Calculated properties

| compound | space group | case | method | remark | result |
|---|---|---|---|---|---|
| low-density non-crystalline InGaZnO4 (mass density 5.24 g/cm³) | - | O atom (neighbours Zn at 1.92 Å (which has 3 O), In at 2.12 Å (5 O), In at 2.22 Å (5 O), In at 2.33 Å (6 O); 2.38 Å from the defect) at an O vacancy holding two H (charge +1; as two H on metals; the missing O was bonded to 2 In and 2 Zn; nearest metals In at 2.0 Å, In at 2.2 Å, Zn at 2.2 Å, Zn at 2.3 Å and Ga at 3.4 Å) | r2SCAN | a learned potential made the glass; this form is never the stable one in HSE06 | isotropic ¹⁷O hyperfine constant a_iso -35.0 MHz; smallest-magnitude principal component of the oxygen-17 hyperfine interaction -12.1 MHz; intermediate-magnitude principal value of the ¹⁷O hyperfine tensor -12.4 MHz; principal ¹⁷O hyperfine coupling constant of largest magnitude -80.6 MHz |
| Ge (Fd-3m) with P on 0.781% of the Ge sites (3.4×10²⁰ cm⁻³) | - | periodic array of neutral dopants, at the undoped r2SCAN lattice, no spin-orbit coupling, conduction band edge taken at L | TASK on r²SCAN geometries | the same calculation in HSE06 missed its lab check; the sampled k-points may miss some valleys | absorption-edge blueshift for the pristine host with as many added electrons and a uniform compensating background 0.370 eV; optical effective mass of the undoped host with the same number of electrons added in a jellium background 0.149 mₑ; unscreened plasma frequency of the undoped host with the same number of electrons in a jellium background 1.78 eV |
| reaction TaF2Cl3(g) → TaFCl3(g) + F(g) | - | - | ωB97M-V//ωB97X-D3(BJ) | not checked against measurements | dissociation energy at 0 K 5.51 eV |
| gas-phase reaction CdMe → Cd + Me | - | - | PBE0-D3(BJ) | - | bond-breaking enthalpy at 298 K 51.3 kJ/mol; entropy of reaction at 298 K and 1 bar 99 J/(mol K) |
| InRhLa | P-62m | r2SCAN structure | LAK + Boltzmann transport with a constant relaxation time | the same calculation in r2SCAN missed its lab check on Hall coefficients for a constant mean free path; a component's sign depends on the scattering that is assumed | initial slope dρ_H/dB of the ordinary Hall resistivity for B ∥ a at 295 K (negative if electron-like) -2.57 ×10⁻¹⁰ m³/C; normal Hall coefficient at 295 K in a weak magnetic field parallel to c (negative for n-type conduction) -4.62 ×10⁻¹⁰ m³/C; ordinary RH at 295 K (low-field limit, directional average, negative if electron-like) -3.25 ×10⁻¹⁰ m³/C |
| the gas-phase reaction Pt(CH3)2(CO)2 → Pt(CO)2 + C2H6 | - | - | ωB97M(2)//PBE0-D3(BJ) | the same calculation in ωB97M-V missed its lab check on main-group barriers | activation enthalpy at 298 K (one step) 191.8 kJ/mol |
| zinc-blende Si0.5Ge0.5 | - | Re dopant on a Si site, an ordered alloy, net spin 2 μB at charge +1 and 1 μB at charge 0 | HSE06 | such values missed their lab check | lattice relaxation energy in charge state +1, starting from the relaxed structure of charge state 0 0.05 eV; SHR in charge state +1, from the geometry of charge state 0 2.1; effective phonon energy at charge +1, +1/0 configuration coordinate 25 meV; lattice relaxation energy in charge state 0, starting from the relaxed structure of charge state +1 0.05 eV; SHR in charge state 0, from the geometry of charge state +1 2.1; effective phonon energy at charge 0, +1/0 configuration coordinate 26 meV |
| pristine W(100) | - | one impact of a neutral 8 eV He atom, incident along the normal, on a line that passes 1.65 Å from W at the top and 1.80 Å from W at the top, slab at 0 K, depths below the host's highest atom, negative above it | r²SCAN molecular dynamics | one trajectory, not a mean | projectile depth in the 0.7 fs snapshot -3.07 Å; projectile depth in the 4 fs snapshot -2.42 Å; projectile depth in the 7.4 fs snapshot -1.77 Å; projectile depth in the 11 fs snapshot -1.13 Å; projectile depth in the 15 fs snapshot -0.49 Å; projectile depth in the 21.4 fs snapshot 0.16 Å |
| the gas-phase reaction MoF5 → MoF4 + F | - | - | a collision-limit estimate on PBE0-D3(BJ) | not checked against measurements | log10 of an upper bound on the high-pressure rate constant in s⁻¹ at 200 °C -25.1; log10 of an upper bound on the high-pressure rate constant in s⁻¹ at 300 °C -17.8; log10 of an upper bound on the high-pressure rate constant in s⁻¹ at 400 °C -12.6 |
| GeCl2⁻ + I dissociation channel of electron attachment to an isolated GeCl2I molecule | - | - | PBE0-D3(BJ)//ωB97X-D3(BJ) | not checked against measurements | thermodynamic threshold (T = 0 K) -0.54 eV |
| Na adatom on a free-standing 1H-MoS2 monolayer containing a single top-layer S vacancy | - | where it lands from above, in a periodic sheet of 80 atoms | r²SCAN+rVV10 | - | highest occupied eigenvalue aligned to the electrostatic vacuum potential on the atom's side -4.88 eV; LUMO level, with the atom-side vacuum level as zero -4.32 eV |
| elemental silicon | - | substitutional Sn adjacent to a H interstitial defect, charge -1, atom: Si with 1 H at 1.62 Å, 3 Si at 2.34 Å and 1 Sn at 2.70 Å, 1.6 Å from the defect | r²SCAN ΔSCF | such values missed their lab check; one k-point can split like atoms by about 0.3 eV; the frozen core may make Si's shifts 10 to 20% too large | initial-state component of the silicon 2p XPS chemical shift, referenced to the defect-free host -0.50 eV; screening contribution to the Si 2p binding-energy shift with respect to the pristine crystal -0.01 eV |
| wurtzite GaN with Lu on 50% of the cation sites | - | stress-free, one quasi-random Ga24Lu24N48 cell | LDA | not checked against measurements | lattice parameter a 3.438 Å; lattice parameter c 5.160 Å |
| isolated neutral C–Al atom pair | - | lowest electronic state found, spin-unrestricted | scalar-relativistic Hartree-Fock | unlike r2SCAN's | net number of unpaired spins at a separation of 1.5 Å 3 |
| gas-phase dissociative electron attachment e⁻ + P(NMe2)3 → P(NMe2)2 + NMe2⁻ | - | - | r²SCAN-D4//ωB97X-D3(BJ) | not checked against measurements | thermodynamic threshold (T = 0 K) 2.19 eV |
| amorphous indium gallium zinc oxide with an atomic ratio of In:Ga:Zn = 1:1:4 | - | O atom (bonded to 2 In and 1 Zn; 3.99 Å from the defect) at an O vacancy (charge +2; the missing O was bonded to 1 In and 3 Zn; nearest metals In at 2.0 Å, Zn at 2.4 Å, Zn at 2.4 Å, Zn at 2.5 Å and Zn at 3.1 Å) | LAK on r²SCAN geometries | such values missed their lab check; a learned potential made the glass | ¹⁷O quadrupole coupling C_Q (eQV_zz/h) 4.22 MHz |
| Nb | Im-3m | dissolved Co | RPBE on r²SCAN geometries | the same calculation in r2SCAN missed its lab check on differences between solutes | activation energy for vacancy-mediated diffusion at equilibrium, referenced to the most stable site 3.71 eV |
| reaction of liquid water with GeH(SiH3)F-H (a cluster model of SiGe) that breaks the Ge-H bond | - | 3 further explicit waters, in pure water, associative path | r²SCAN-D4/SMD//B3LYP-D4 | this method missed its lab check; no saddle was found, so a constrained structure stands in for it | activation free energy from the separated reactants to the first transition state (Ge–O bond formation) at 25 °C 23.7 kJ/mol |
| amorphous SiBCN with 8% H (modelled as Si28B24N54C8H10) | - | reaction Si-C + NH3 → Si-NH2 + H-C of one molecule with one Si-C bond, at one 1.88 Å bond picked as typical, with the attacked Si bonded to 3 N and 1 C, and the leaving C to 1 B and 3 Si at angles of 77°, 99° and 115° to the bond | r²SCAN on r²SCAN+rVV10 geometries | barely checked against measurements; the glass is a bond-switching model; other bonds change too; this glass's gap and easiest reactions may be those of defects; probably about 0.2 eV too low, to judge by coupled cluster on molecules; the highest of 2 saddles; the H passes by way of another atom; includes the molecule's move from another atom, where it may react more easily; a higher saddle may lie on the way; the search may have missed a lower form | activation energy Ea from the lowest-energy pre-reaction state at the bond 3.82 eV |
| diffusion of the interstitial O along the (211) twin boundary in θ-CuAl2 | - | - | RPBE | not checked against measurements | migration energy along [01-1] 1.41 eV; Ea for in-plane migration perpendicular to [01-1] 1.41 eV; lowest-direction migration energy relative to bulk 0.33 eV; migration barrier in the easiest direction minus the bulk's, plus the segregation energy -0.06 eV |
| the aqueous cleavage of the Si-O bond of Si(NH2)3-OSiH3 (a cluster model of silicon oxynitride) by HF2⁻ | - | 3 further explicit waters, etchant at 1 mol/L, an alternative to the lowest path found, associative path | ωB97M-V/SMD//B3LYP-D4 | this method missed its lab check | ΔG‡ at 25 °C (maximum rise in G from the reactants or any prior minimum) 93.0 kJ/mol |
| amorphous SiO2 surface with an OH density of 4.1 nm⁻² | - | reaction Mo(CO)6 → Mo(CO)5* + CO at a full inhibitor layer of (dimethylamino)trimethylsilane (bound by SiMe3(NMe2) + H* → SiC3H9* + C2H7N; 2.8 per nm²), less one molecule per cell,, 1.45 nm² cell, gas at 10 Pa | transition-state theory on r²SCAN+rVV10 | not checked against measurements; one patch of a glass that a learned potential made; the slab has a lower form; with estimated vibrations | lg(r_net / s⁻¹) per site, competing pathways excluded, T = 150 °C -10.1; lg(r_net / s⁻¹) per site, competing pathways excluded, T = 250 °C -8.2; lg(r_net / s⁻¹) per site, competing pathways excluded, T = 350 °C -6.8 |
| surface reaction MoO2(CH3)Cl_ads → MoO2Cl_ads + CH3_ads over Mo(321) | - | - | optB88-vdW//rev-vdW-DF2 | the same calculation in rev-vdW-DF2 missed its lab check; the barrier may be too low, as DFT didn't follow the whole path | forward activation barrier from the adsorbed reactant 0.26 eV |
| β-Si3N4 | P63/m | C on Si's site next to interstitial H, charge 0, spin 1/2, about Cs symmetry, nucleus: Si with 4 N at 1.73 Å, 4.87 Å from the atom with the most spin, mean of 2 alike | DD-PBE0 on HSE06 geometries | this charge is never the stable one; the isotropic part lacks core polarization | isotropic hyperfine constant a(²⁹Si) -3.10 MHz; anisotropic ²⁹Si hyperfine constant b (A∥ = a + 2b) -0.27 MHz |